According to PBEsol + non-self-consistent spin-orbit coupling on rescaled r²SCAN geometries, a free-standing 0.71 nm thick (110) film of Al3Zr (I4/mmm) (D023 structure, 5 atomic layers, both faces Al-terminated, 300 K, current along [1-1-1]) (remark: not checked against measurements) has a conductance per unit width in the ballistic limit (Fermi energy shifted by -0.2 eV) of 4.91 G₀/nm, a conductance per unit width in the ballistic limit (Fermi energy shifted by -0.1 eV) of 4.94 G₀/nm, a conductance per unit width in the ballistic limit (Fermi energy shifted by +0.1 eV) of 3.89 G₀/nm and a conductance per unit width in the ballistic limit (Fermi energy shifted by +0.2 eV) of 3.31 G₀/nm.
At the r2SCAN meta-GGA level, wurtzite GaN with 16.7% Mg and 16.7% Sn on the cation sublattice (zero external stress, random alloy modelled by one Ga₃₂Mg₈Sn₈N₄₈ SQS, no domain walls) (remark: not checked against measurements) shows an e33 of 1.02 C m⁻², an e31 of -0.48 C m⁻², an e15 of -0.32 C m⁻² and an effective e31 of a clamped film of -0.77 C m⁻².
At the r²SCAN on HSE06 geometries level, S on N's site next to a vacancy of B in BN (F-43m) (charge -1, spin 1/2, about C3v symmetry, nucleus: B with 4 N at 1.55 to 1.57 Å, 6.09 Å from the atom with the most spin, mean of 3 alike) (remark: in a test radical the isotropic part was over 25% off the all-electron value) shows an isotropic hyperfine parameter a for ¹¹B of 1.34 MHz and a ¹¹B anisotropic hyperfine constant b (A∥ = a + 2b) of 0.37 MHz.
According to PBE0-D3(BJ)//ωB97X-D3(BJ), the gas-phase protolysis SiBr4 + CH3CH(CH3)OH → SiBr3OCH(CH3)2 + HBr (remark: the same calculation in ωB97M-V missed its lab check on activation energies; part of the path wasn't followed, so the barrier may be higher) has an activation enthalpy ΔH‡ at 298 K for the singlet pathway from isolated reactants of 41.7 kJ mol⁻¹.
At the ωB97X-D3(BJ) level, the reactant adduct in the vapor-phase ligand-exchange step ScHCl₂ + BH₃ → ScH₂Cl + BH₂Cl (calculated as a singlet) shows a r_B–Cl (bond formed during the reaction) of 3.92 Å and a Mayer bond index of the B-Cl bond that the reaction creates of 0.00.
At the r2SCAN meta-GGA level, Y at the Cu(111)/α-Al₂O₃(0001) coincidence interface with Al-terminated α-Al₂O₃ (0.72 nm² of interface per solute atom, surface cell ratio 13:4, relative rotation 13.9°, residual Al₂O₃ strain -4.2% / -4.2%) (remark: not checked against measurements; an idealized interface, with no sites tried inside the Al2O3; the cell's two interfaces act on each other across the thin layer; a lower, rearranged form isn't counted; the fracture surfaces are metastable) shows a free-surface segregation energy of a solute from a substitutional site in bulk Cu to the Cu fracture surface (negative if bound) of -2.25 eV.
According to HSE06 on r²SCAN+rVV10 geometries, polar orthorhombic (Pca21) ZrO₂ with N on 3.12% of the anion sites and compensating vacancies on 1.56% of the O sites (film normal (111), -2% biaxial strain, Zr₃₂O₆₁N₂ supercell, collective polarization reversal through Pbcm (No. 57), oxygen crossing the cation planes) (remark: not checked against measurements) has a ferroelectric switching barrier of 164.7 meV per formula unit.
According to rev-vdW-DF2, RhF* on Zn-precovered Rh(111), 11.9 Zn nm⁻² (slab cell with a surface area of 1.01 nm²) (remark: this method missed its lab check on clean surfaces) has a reaction energy of formation from solid rhodium, gaseous HF and gaseous H₂ of -0.40 eV and a ΔE_ads relative to the clean surface (positive = weaker adsorption) of -1.42 eV.
At the r2SCAN meta-GGA level, bulk ZnTe (F-43m) in which 1.56% of the zinc sites are occupied by aluminum (impurity density 2.8×10²⁰ cm⁻³) (periodic dopant array, charge state q = 0, cell fixed to the undoped r2SCAN+rVV10 lattice, no SOC) (remark: not checked against measurements) shows an electron Fermi energy (EF − Ec) from the unperturbed host band structure at the same carrier concentration of 0.485 eV and a g(EF) of the undoped host in the rigid-band model at equal electron concentration of 2.6e+21 per eV per cm³.
According to rev-vdW-DF2, the band of the skeletal bend at N bonded to two C, Hf and Si (mixed with the skeletal bend at Si bonded to N and three Si; Hf-N stretch of N bonded to two C, Hf and Si; one mode per cell) at the reacting site after the step HfCp(NMe2)3 → Hf(C5H5)(NMe2)2* + NMe2* on bare buckled-dimer Si(100)-p(2×2) surface (1.2 nm² per periodic cell) (remark: not checked against measurements; the product may have lower forms) has an IR intensity per cell from the dynamic dipole normal to the surface of 0.3 km/mol.
At the r²SCAN+rVV10 level, the reaction Si-N + HBr → Si-Br + H-N of one molecule with one Si-N bond in Hf₂Si₂O₅N₂ in the amorphous state (average of 3 typical bonds) (remark: this method missed its lab check on reaction energies; a learned potential made the glass; the search is unsure in glasses with a metal; many such bonds gave no path; at some sites the attacked bond doesn't fully break) shows an energy change on reaction, starting from the free gas and the gas-free glass (negative when favoured) of 0.51 eV.
At the TASK level, missing O atom near the interface of a HfSiO₄ film on Si(001) (at 1.2 Å from interface 2 into a-HfSiO₄ (bottom Si(001) face / a-HfSiO₄), site bonded to 1 Hf plus 1 Si) (remark: one site in one model; one charge is only metastable; not converged with the cell's size; a lower structure may be missing; the same calculation in HSE06 missed its lab check) shows a thermodynamic charge-state transition energy (+2/+1) from the top of the silicon valence band of -0.32 eV and a thermodynamic charge-state transition energy (+2/0) from the top of the silicon valence band of -0.53 eV.